Computed values

HSE06 ΔSCF predicts that an O atom (bonded to 2 Si at 1.62 to 1.68 Å with an angle of 140°; 2.7 Å from the defect's centre; 0.3 Å into the Si from the interface) at a Si vacancy (charge -2; 2.9 Å into the Si from the interface) in a stack of SiO2-on-silicon system with (110) substrate orientation (remark: atoms' shifts narrowly missed their lab check; one small model of the interface; includes this model's interface dipole) has an O 1s core-level shift with respect to the mean binding energy in the interior of a-SiO2 without the defect of -1.79 eV.